{"formula": "ordered Mg0.75Zn0.25Ag3", "sg": "No. 123", "xc": "DFT (r2SCAN)", "avg. Bader charge (Mg) [e]": 1.57, "avg. Bader charge (Ag) [e]": -0.42, "avg. Bader charge (Zn) [e]": 0.31}